According to r²SCAN, Cu2Cr3SbS8 in R-3m has a logarithmic derivative of the magnetic moment with respect to volume of 0.49 and a B of 92.6 GPa.
According to r2SCAN+rVV10, Ba8Pd3Ag intermetallic in R-3m has a logarithmic derivative of the magnetic moment with respect to volume of -1.30 and a B of 12.4 GPa.
At the r²SCAN level, Sc5CoAl4 intermetallic in P4/mmm shows a logarithmic derivative of the magnetic moment with respect to volume of 1.00 and a B of 82.9 GPa.
At the r²SCAN level, V5NiPt4 in P4/mmm shows a logarithmic derivative of the magnetic moment with respect to volume of 4.85 and a B of 211 GPa.